ordered In0.2Ga0.4Al0.4 (space group P4/mbm, No. 127)
functional: DFT (r2SCAN)
closest Ga–Al contact distance: 2.76 Å
NN In–In separation: 2.91 Å

RaNiAtO6 (space group C2, No. 5)
functional: r2SCAN+U
closest Ni–O contact distance: 1.87 Å
closest At–O contact distance: 1.97 Å
closest Ra–O contact distance: 2.75 Å

Y2Ni2Cu (space group Immm, No. 71)
functional: DFT (r2SCAN)
NN Ni–Ni separation: 2.46 Å
closest Ni–Cu contact distance: 2.51 Å
closest Y–Ni contact distance: 2.79 Å

Y2Rh3In (space group P-3m1, No. 164)
functional: DFT (r2SCAN)
closest Y–Rh contact distance: 2.79 Å
closest Rh–In contact distance: 2.81 Å

Ti5AgZn6 (space group Immm, No. 71)
functional: DFT (r2SCAN)
closest Ti–Zn contact distance: 2.71 Å
closest Ag–Zn contact distance: 2.72 Å

Ba7Sr6 (space group Cm)
functional: DFT (r2SCAN)
NN Ba–Ba separation: 3.99 Å
NN Sr–Sr separation: 4.01 Å
closest Ba–Sr contact distance: 4.25 Å

YbSnTeO6 (space group P312, No. 149)
functional: DFT (r2SCAN)
closest Te–O contact distance: 1.98 Å
closest Sn–O contact distance: 2.08 Å
closest Yb–O contact distance: 2.36 Å

V4CrMn3 (space group P4/mmm, No. 123)
functional: DFT (r2SCAN)
closest V–Cr contact distance: 2.55 Å
closest V–Mn contact distance: 2.55 Å

C13H22O (space group P-1, No. 2)
functional: r2SCAN+rVV10
closest C–H contact distance: 1.09 Å
closest C–O contact distance: 1.22 Å
NN C–C separation: 1.44 Å

Mn2Te3 (space group C2/m)
functional: r2SCAN+rVV10
closest Mn–Te contact distance: 2.74 Å

Li2TmScSe4 (space group P2/m)
functional: DFT (r2SCAN)
closest Sc–Se contact distance: 2.73 Å
closest Li–Se contact distance: 2.77 Å
closest Tm–Se contact distance: 2.79 Å

TaNb2W (space group F-43m, No. 216)
functional: DFT (r2SCAN)
NN Nb–Nb separation: 2.82 Å
closest Ta–Nb contact distance: 2.82 Å
closest Ta–W contact distance: 2.82 Å

MgAu2Sn (space group Cmcm)
functional: DFT (r2SCAN)
closest Mg–Au contact distance: 2.81 Å
closest Au–Sn contact distance: 2.85 Å

ordered CuGaTe0.5Se1.5 (space group C2, No. 5)
functional: DFT (r2SCAN)
closest Cu–Se contact distance: 2.41 Å
closest Ga–Se contact distance: 2.44 Å
closest Cu–Te contact distance: 2.55 Å

CsNiO2 (space group C2/c)
functional: r2SCAN+U
closest Ni–O contact distance: 1.78 Å
closest Cs–O contact distance: 2.96 Å

Sc2RhPtIn4 (space group Amm2, No. 38)
functional: DFT (r2SCAN)
closest Rh–In contact distance: 2.70 Å
closest Pt–In contact distance: 2.73 Å
closest Sc–Rh contact distance: 2.84 Å
closest Sc–Pt contact distance: 2.88 Å

TiV5Pt2 (space group P-4m2, No. 115)
functional: DFT (r2SCAN)
NN V–V separation: 2.40 Å
closest Ti–V contact distance: 2.42 Å
closest Ti–Pt contact distance: 2.69 Å

Sr3Pd4Zn4 (space group I-43m, No. 217)
functional: DFT (r2SCAN)
closest Pd–Zn contact distance: 2.45 Å
closest Sr–Zn contact distance: 3.22 Å

TlCd3O4 (space group Pmn2_1, No. 31)
functional: DFT (r2SCAN)
closest Cd–O contact distance: 2.21 Å
closest Tl–O contact distance: 2.25 Å

Cs3(HSeO4)(SeO4) (space group P2_1/m, No. 11)
functional: DFT (r2SCAN)
closest H–O contact distance: 1.04 Å
closest Se–O contact distance: 1.62 Å
closest Cs–O contact distance: 3.06 Å

La3Ni2Cu4 (space group C2/m, No. 12)
functional: DFT (r2SCAN)
closest Ni–Cu contact distance: 2.43 Å
closest La–Ni contact distance: 3.08 Å

Ca2PtCu4Ge3 (space group P-4m2, No. 115)
functional: DFT (r2SCAN)
closest Cu–Ge contact distance: 2.36 Å
closest Pt–Cu contact distance: 2.51 Å
closest Ca–Cu contact distance: 3.10 Å

KAgZrSeS2 (space group P21/m)
functional: DFT (r2SCAN)
closest Ag–S contact distance: 2.49 Å
closest Zr–S contact distance: 2.61 Å
closest Zr–Se contact distance: 2.66 Å
closest K–S contact distance: 3.20 Å

NiIr3Sb8 (space group P2/m, No. 10)
functional: DFT (r2SCAN)
closest Ni–Sb contact distance: 2.56 Å
closest Ir–Sb contact distance: 2.62 Å